Calculations on interstitial Ag in alpha-Al2O3 (R-3c) (charge +1, atom: Ag with 6 O at 2.17 to 2.18 Å and 2 Al at 2.25 to 2.26 Å, part of the defect) with PBEsol ΔSCF on r2SCAN geometries (remark: such values missed their lab check, which had only other elements; metastable, as the same atoms form a lower defect) yield a core-level Ag 3d binding-energy shift (relative to Ag on Al's site at charge -2) of 2.80 eV.